Calculated properties

monoclinic Zn3Be2Te5 (space group C2, No. 5) by r2SCAN, averaged at 300 K -> average hole effective mass 0.512 m0
monoclinic ordered Hf0.5Zr0.5Se0.5S2.5 (space group Pm, No. 6) by r2SCAN+rVV10, averaged at 300 K -> average hole effective mass 1.46 m0
trigonal CuMg4AsS3 (space group P3m1, No. 156) by a calculation of effective masses (r2SCAN on HSE06's structure, without spin-orbit coupling) -> average hole effective mass 0.33 m0, electron DOS mass 0.19 m0, smallest principal value of the conduction-band effective mass tensor 0.16 m0, m*_e along the heaviest axis 0.33 m0, splitting between the lowest and next conduction bands at the conduction band minimum 0.82 eV, density of states effective mass of holes m_dh 1.24 m0
Ga3AsS3 (space group Pmn21) by r2SCAN, averaged at 300 K -> average hole effective mass 0.34 m0
half-Heusler TiRhSb (space group F-43m) by r2SCAN, averaged at 300 K -> average hole effective mass 0.94 m0
IrTeI (space group C2/m) by r2SCAN, averaged at 300 K -> average hole effective mass 0.64 m0
rhombohedral NbSeBr (space group R3m, No. 160) by r2SCAN+D4, averaged at 300 K -> average hole effective mass 6.50 m0
ZnInPS (space group Pmn21) by a calculation of effective masses (r2SCAN on HSE06's structure, without spin-orbit coupling) -> average hole effective mass 0.34 m0, electron DOS mass 0.13 m0, smallest principal value of the conduction-band effective mass tensor 0.14 m0, m*_e along the heaviest axis 0.14 m0, splitting between the lowest and next conduction bands at the conduction band minimum 0.85 eV, density of states effective mass of holes m_dh 0.83 m0
tetragonal LuOI (space group P4/nmm, No. 129) by r2SCAN+rVV10, averaged at 300 K -> average hole effective mass 0.65 m0
trigonal ZnGaSe2 (space group P3m1, No. 156) by r2SCAN+D4, averaged at 300 K -> average hole effective mass 0.53 m0
Li2MnBr4 (space group Cmmm) by r2SCAN+U, averaged at 300 K -> average hole effective mass 1.70 m0
tetragonal CaPbS2 (space group I41/amd, No. 141) by r2SCAN, averaged at 300 K -> average hole effective mass 0.28 m0
triclinic Mg2ZnTeO6 (space group P-1, No. 2) by r2SCAN, averaged at 300 K -> average hole effective mass 3.68 m0
HgAs2O6 (space group P-31m) by a calculation of effective masses (r2SCAN on HSE06's structure, without spin-orbit coupling) -> average hole effective mass 1.05 m0, electron DOS mass 0.23 m0, smallest principal value of the conduction-band effective mass tensor 0.24 m0, m*_e along the heaviest axis 0.24 m0, splitting between the lowest and next conduction bands at the conduction band minimum 4.21 eV, density of states effective mass of holes m_dh 6.96 m0
monoclinic CdSb2S4 (space group C2/m, No. 12) by r2SCAN+D4, averaged at 300 K -> average hole effective mass 1.22 m0
hexagonal LiAuC2 (space group P-6m2, No. 187) by r2SCAN+D4, averaged at 300 K -> average hole effective mass 1.07 m0
cubic CsAgPdCl6 (space group F-43m, No. 216) by a calculation of effective masses (r2SCAN on HSE06's structure, without spin-orbit coupling) -> average hole effective mass 2.37 m0, electron DOS mass 0.83 m0, smallest principal value of the conduction-band effective mass tensor 0.39 m0, m*_e along the heaviest axis 0.39 m0, splitting between the lowest and next conduction bands at the conduction band minimum 1.94 eV, density of states effective mass of holes m_dh 10.42 m0
LaSbO4 (space group Cmc21) by a calculation of effective masses (r2SCAN on HSE06's structure, without spin-orbit coupling) -> average hole effective mass 3.14 m0, electron DOS mass 0.65 m0, smallest principal value of the conduction-band effective mass tensor 0.44 m0, m*_e along the heaviest axis 1.49 m0, splitting between the lowest and next conduction bands at the conduction band minimum 1.76 eV, density of states effective mass of holes m_dh 9.59 m0
tetragonal CsCd4As2I3 (space group P-4m2, No. 115) by r2SCAN+rVV10, averaged at 300 K -> average hole effective mass 0.63 m0
tetragonal Na4Cd2As2O (space group I4/mmm, No. 139) by a calculation of effective masses (r2SCAN on HSE06's structure, without spin-orbit coupling) -> average hole effective mass 0.52 m0, electron DOS mass 0.10 m0, smallest principal value of the conduction-band effective mass tensor 0.10 m0, m*_e along the heaviest axis 0.13 m0, splitting between the lowest and next conduction bands at the conduction band minimum 0.87 eV, density of states effective mass of holes m_dh 2.64 m0
trigonal Sn4Se3Cl2 (space group P-3m1, No. 164) by r2SCAN+rVV10, averaged at 300 K -> average hole effective mass 0.43 m0
cubic AgNbO3 (space group Pm-3m, No. 221) by r2SCAN, averaged at 300 K -> average hole effective mass 1.85 m0
MgInPS (space group Pmn21) by a calculation of effective masses (r2SCAN on HSE06's structure, without spin-orbit coupling) -> average hole effective mass 0.34 m0, electron DOS mass 0.18 m0, smallest principal value of the conduction-band effective mass tensor 0.16 m0, m*_e along the heaviest axis 0.23 m0, splitting between the lowest and next conduction bands at the conduction band minimum 0.63 eV, density of states effective mass of holes m_dh 0.82 m0
ThCr2Si2-type BaCu2S2 by r2SCAN+rVV10, averaged at 300 K -> average hole effective mass 1.40 m0
tetragonal CuAlSn2P4 (space group I-42m, No. 121) by a calculation of effective masses (r2SCAN on HSE06's structure, without spin-orbit coupling) -> average hole effective mass 0.52 m0, electron DOS mass 0.30 m0, smallest principal value of the conduction-band effective mass tensor 0.18 m0, m*_e along the heaviest axis 0.20 m0, splitting between the lowest and next conduction bands at the conduction band minimum 1.60 eV, density of states effective mass of holes m_dh 1.49 m0
rhombohedral TlSbS2 (space group R3, No. 146) by r2SCAN, averaged at 300 K -> average hole effective mass 0.82 m0
orthorhombic CdCrS2 (space group I212121, No. 24) by r2SCAN, averaged at 300 K -> average hole effective mass 0.86 m0
cubic CuAl5Se8 (space group F-43m, No. 216) by r2SCAN, averaged at 300 K -> average hole effective mass 1.13 m0
NaHoS2 (space group R-3m) by r2SCAN+rVV10, averaged at 300 K -> average hole effective mass 0.99 m0
cubic Ba2FeIO6 (space group Fm-3m, No. 225) by r2SCAN, averaged at 300 K -> average hole effective mass 0.32 m0
tetragonal CaHI (space group P4/nmm, No. 129) by r2SCAN, averaged at 300 K -> average hole effective mass 0.73 m0
cubic Mg2RuH6 (space group Fm-3m, No. 225) by r2SCAN, averaged at 300 K -> average hole effective mass 8.69 m0